r2SCAN+rVV10 predicts that a (100) slab of monoclinic BiS2 (bismuth disulfide) (P21) (outermost layer S, subsurface S and BiS) has a Δz of surface S (positive away from the slab center) of -0.10 Å. DFT-HSE06 predicts that the (100) surface of SnGeTe2 (Pnma) (ending in half a plane of Te over Ge, Sn, half a plane of Te, 2 Te, Sn, Ge, Ge, Sn, 2 Te and 2 Te, from the bulk band edges) has a conduction band minimum below the vacuum level of 4.31 eV. DFT-HSE06 gives Ca incorporated on the Ga sublattice in α-gallium nitride (remark: further charges may be stable) an E_ZPL (electron capture, initial charge 0) of 2.71 eV, a Franck–Condon shift for electron capture at charge 0 of 0.54 eV, an average phonon energy for electron capture in charge state 0 of 57 meV, a lower bound to the Huang-Rhys S factor for electron capture at a centre in charge state 0 of 9.6, a classical energy barrier to non-radiative electron capture by the defect in charge state 0 of 2.15 eV and an E_em (radiative e⁻ capture, initial charge 0) of 2.17 eV. DFT-r2SCAN predicts that a (110) slab of tetragonal Ca-Pt compound Ca5Pt3 (I4/mcm) (outermost layer a half layer of Ca2Pt2, subsurface 2 Ca) has an electron work function of 2.90 eV. DFT-HSE06 gives a complex of F in an interstitial position and Hf incorporated on the Si sublattice in alpha-quartz silica (remark: Hf_Si–F_i(+1) can rearrange into a lower defect; Hf_Si–F_i can rearrange into a lower defect; the host may rearrange around Hf_Si–F_i(+1)) a net magnetic moment of the defect with charge +1 of 0 μ_B. DFT-r2SCAN gives a (100) slab of tetragonal Sc-Mg-Co compound Sc5MgCo4 (P4/mmm) (outermost layer 5 Sc, subsurface MgCo4) an electron work function of 3.35 eV. r2SCAN+rVV10 gives PtGeTe4 (C2/m) an average volume per atom of 26.1 Å³/atom. DFT-r2SCAN predicts that a (010) slab of orthorhombic Sc-Ru-Ga compound Sc8Ru2Ga (Imm2) (outermost layer a half layer of Sc2Ga, subsurface Sc) has a surface formation energy of 1.49 J m⁻². DFT-r2SCAN gives a neutral Pt vacancy in fluorite-type PtSn2 (Pt-rich) a defect formation energy (no ionic relaxation) of 2.25 eV and a change in net magnetic moment of 0.0 μ_B. r2SCAN+U gives Nb9WO25 (C2) a nearest-neighbour W–O distance of 1.78 Å and a nearest-neighbour Nb–O distance of 1.81 Å. r2SCAN with HSE06 band edges predicts that Mg on Y's site in Y4Al2O9 (P21/c) (site 4e at 0.41 0.63 0.06, in the growth that favours it most) (remark: further charges may be stable) has a formation energy with the Fermi level at midgap of 0.67 eV. r2SCAN+rVV10 gives a (110) slab of cubic Cs2KTbCl6 (cesium potassium terbium chloride) (Fm-3m) (outermost layer 2 Cl, subsurface Cs2KTbCl2, from the bulk band edges) (remark: 4f levels left out) a conduction band minimum below the vacuum level of 1.52 eV. DFT-HSE06 gives F on S's site in SrLuCuS3 (Cmcm) (site 8f at 0 0.37 0.56) a (+/0) charge transition level above the VBM of 2.23 eV and a (+/0) charge transition level below the CBM of 0.04 eV. DFT-r2SCAN gives a (001) slab of orthorhombic La-Ga-Sn compound La3Ga2Sn3 (Cmcm) (outermost layer LaSn3, subsurface Ga and, on the other side, outermost layer Ga, subsurface 2 La) an averaged surface energy E_surf of 1.06 J m⁻² and a mean direction-averaged surface stress (tensile positive) of 1.2 N/m. r2SCAN with HSE06 band edges predicts that F on O's site in BaLa2In2O7 (P42/mnm) (site 8j at 0.31 0.31 0.29, in the growth that favours it most) has a formation energy with the Fermi level at midgap of 0.09 eV. r2SCAN+rVV10 predicts that monoclinic Rh3Bi2Te2 (rhodium bismuth telluride) (C2/m) has a centre-to-centre layer separation in the crystal of 6.72 Å and a minimum interatomic separation between neighbouring layers of 3.68 Å. DFT-r2SCAN gives a (110) slab of orthorhombic Al10Ge2O19 (Cmc21) (outermost layer AlO2, subsurface AlO, AlO2 and AlO2) a surface formation energy of 1.49 J m⁻². DFT-r2SCAN predicts that a (010) slab of monoclinic V-W-Mo compound V4W4Mo3 (C2/m) (outermost layer V4W4Mo3, subsurface V4W4Mo3) has a mean of the two principal surface stresses (tension positive) of 3.9 N/m. r2SCAN+rVV10 with HSE06 band edges predicts that Cr incorporated on the Ti sublattice in monoclinic Ba2TiS4 (barium titanium sulfide) (P21/m) has a zero-phonon line for hole capture in charge state -1 of 2.32 eV, a Franck–Condon shift for hole capture at charge -1 of 0.58 eV, a ⟨ħω⟩ (h⁺ capture, initial q = -1) of 34 meV, a lower bound to the Huang-Rhys S factor for hole capture at a centre in charge state -1 of 17.0, a classical barrier ΔE_b for non-radiative hole capture in the -1 charge state of 1.32 eV and an E_em (radiative h⁺ capture, initial charge -1) of 1.74 eV. r2SCAN+rVV10 predicts that a (10-10) slab of trigonal Ge3TeSe2 (P3m1) (outermost layer a half layer of GeTe, subsurface GeSe) has an averaged surface energy E_surf of 0.51 J m⁻² and a mean direction-averaged surface stress (tensile positive) of 0.4 N/m. DFT-HSE06 predicts that a Cu interstitial in chalcopyrite CuBS2 has a (+/-) charge transition level above the VBM of 2.22 eV and a (+/-) charge transition level below the CBM of 0.55 eV. DFT-HSE06 predicts that H in an interstitial position in orthorhombic AgNb3O8 (silver niobium oxide) (Ibam) (remark: further charges may be stable) has a (+/0) charge transition level above the VBM of 2.68 eV and a (+/0) charge transition level below the CBM of 0.36 eV. r2SCAN+U predicts that orthorhombic NiB4O7 (Cmcm) has an average volume per atom of 7.5 Å³/atom. r2SCAN+rVV10 gives a (110) slab of monoclinic As2SeS2 (P21/c) (outermost layer a half layer of S, subsurface As, a half layer of S, As, S, As, a half layer of S and Se) a surface formation energy of 0.34 J m⁻².